Calculated properties

Within r²SCAN, trigonal Tc<sub>6</sub>RuRh [P3m1] is found to have an E<sub>f</sub> of -0.06 eV per atom. Within r2SCAN+rVV10, orthorhombic Hf(SO<sub>4</sub>)<sub>2</sub>·4H<sub>2</sub>O [Fddd] is found to have an E<sub>f</sub> of -1.60 eV per atom.